{"compound": "SnMg2SiO6", "space_group": "R3", "method": "PBE", "calculated band gap [eV]": 3.5}
{"compound": "CrCsP2Se7", "space_group": "C2", "method": "LDA", "magnetic moment [μB per atom]": 0.3}